Formula; Case; Method; Remark; Log10 of the uptake rate on W(110) over that on SiO2 (150 °C); Log10 of the uptake rate on W(110) over that on SiO2 (250 °C); Log10 of the uptake rate on W(110) over that on SiO2 (350 °C)
bare W(110) surface relative to amorphous SiO2 with 4.1 OH nm⁻²; "initial uptake of (cyclopentadienyl)tris(dimethylamido)hafnium after the inhibitor N,N-dimethylaniline (100 Pa; a layer with a one-molecule gap in each cell wherever it stays), 10 Pa precursor partial pressure"; transition-state theory on r2SCAN+rVV10 (no better than guessing on published processes); "this method missed its lab check on sticking probabilities; first steps on ideal surfaces, not a film's selectivity; one patch of a glass that a learned potential made; the slab has a lower form; this approach missed its lab check on selectivity"; 0.0; 0.0; 0.0